Calculated properties

Compound, Case, Method, Remark, Shortest O–Ru interatomic distance [Å], avg. Bader charge (O solutes) [e], Average Voronoi volume of the O solute atoms [Å³]
oxygen-containing 86° asymmetric GB with boundary planes (8 9̄ 1 5) and (4 3̄ 1̄ 1̄5) in hcp ruthenium, "most stable arrangement found, 7.72 solute atoms per nm²", r2SCAN meta-GGA, the solute changed the boundary's structure; a lower structure may exist, 1.97, -0.96, 12.0